## WMoS3Se in P3m1, Re substituting for Mo, 1 in 4
PET-OMat-S+D3(BJ) (machine-learned potential) results
energy of substitution: 1.30 eV

## baddeleyite-type TiO2 in P21/c, (001) surface, 5.0 Å film
PBE results
EA: 4.61 eV
experiment: TiO2 (phase not stated): electron affinity = 4.1 eV

## Li3Mg5 in Im-3m
PBE results
average DOS within approximately ±0.4 eV of the Fermi level: 0.358 states/eV per atom
enthalpy of mixing ΔH_mix with respect to pure Im-3m lithium and Im-3m magnesium: -65.21 meV per atom
maximum phonon frequency at Γ (simulation cell): 323.3 cm⁻¹

## TiPdSi2 in P2_1/m, (0 1 0)-oriented surface, 7.0 Å film
PBEsol results
nearest-neighbor distance averaged over all atoms: 2.417 Å
z_max − z_min of the slab's atomic positions: 5.656 Å
shortest nearest-neighbor distance: 2.320 Å

## α-cristobalite-like carbon dioxide, (1 0 0)-oriented surface, 6.0 Å film
r2SCAN results
surface energy γ: -0.63 J/m2

## B20 cobalt monosilicide
LDA results
computed bandgap: 0.00 eV

## Bi2Sb2Se3STe2 in Pm, sheet, 2 layers
PBE+D3(BJ) results
hole effective mass mh* harmonically averaged over directions: 0.761 m₀

## Cd6S4TeSe in C222
r2SCAN results
atomic volume: 27.4 Å³ per atom